Formula & Space group & Method & Net magnetic moment [μB/atom] \\
\hline
V$_5$Ge$_2$B & No. 140 & DFT-r2SCAN & 0.00 \\
CsPu(SO$_4$)$_2$ & No. 148 & r2SCAN+U & 0.42 \\
La6CoNiAg2 & R-3 & DFT-r2SCAN & 0.00 \\
henmilite (Ca$_2$Cu[B(OH)$_4$]$_2$(OH)$_4$) & - & r2SCAN+U & 0.00 \\
NiRh$_4$Zn$_3$ & No. 47 & DFT-r2SCAN & 0.00 \\
Ba2CrHfO6 & I4/mmm & r2SCAN+U & 0.00 \\
NbV3Mn4 & Pmmm & DFT-r2SCAN & 0.22 \\
Rb$_3$Ce$_2$ScSe$_6$ & No. 12 & r2SCAN+rVV10 & 0.00 \\
Ti2V4Ga3N3 & C2/c & DFT-r2SCAN & 0.00 \\
LaRh$_2$Ga$_9$ & No. 191 & DFT-r2SCAN & 0.01 \\
La5Co2Cu2 & Ima2 & DFT-r2SCAN & 0.00 \\
Sc9Se2 & Cmc21 & DFT-r2SCAN & 0.01 \\
NaPuO(AsO$_4$) & No. 15 & r2SCAN+U & 0.50 \\
K$_2$Cu$_3$Zn(PO$_4$)$_3$F & No. 11 & r2SCAN+U & 0.00 \\
Mn$_2$Ir & No. 63 & DFT-r2SCAN & 0.00 \\
LiCa$_2$PaTe$_4$ & No. 10 & r2SCAN+rVV10 & 0.00 \\
RbOs2O6 & Fd-3m & DFT-r2SCAN & 0.00 \\
Fe$_3$O$_2$F$_2$ & No. 51 & r2SCAN+U & 0.00 \\
BaAlGe & No. 198 & DFT-r2SCAN & 0.00 \\
YSc2Au2 & P4/mbm & DFT-r2SCAN & 0.12 \\
Sr$_3$Fe$_2$IrO$_9$ & No. 12 & r2SCAN+U & 0.00 \\
LaNpN$_2$Te & No. 63 & DFT-r2SCAN & 0.40 \\
PbPaUS$_6$ & No. 163 & r2SCAN+rVV10 & 0.00 \\
Hf$_4$V$_3$Mn$_5$ & No. 38 & DFT-r2SCAN & 0.38 \\
Cu$_2$NiO$_4$ & No. 88 & r2SCAN+U & 0.00 \\
ScPuF$_6$ & No. 225 & r2SCAN+U & 0.62 \\
FrMnGaF$_6$ & No. 74 & r2SCAN+U & 0.00 \\
Ca$_2$Cu(PO$_4$)$_2$ & No. 12 & r2SCAN+U & 0.00 \\
TlPu2O2 & I4/mmm & DFT-r2SCAN & 0.00 \\
Ni$_2$Pd$_{13}$ & No. 2 & DFT-r2SCAN & 0.45 \\
UAu$_{2}$K$_{2}$Se$_{4}$ & #12 & r2SCAN+rVV10 & 0.22 \\
PaNp$_2$O$_6$ & No. 71 & r2SCAN+U & 0.00 \\